Computed values

Crystal, Space group, Theory, Result
LaAgInGa2, I-4m2, r2SCAN, average interband contribution to Im(ε) in the 800–2500 nm range 31
monoclinic ordered Cs0.5K0.5TlI2, P2/m, r²SCAN shifted to the HSE06 gap with spin–orbit coupling, long-wavelength index of refraction 2.02; ε∞ 4.08; n at 589 nm 2.12; birefringence in the long-wavelength limit 0.028; optical birefringence at 589 nm 0.041; Abbe number 13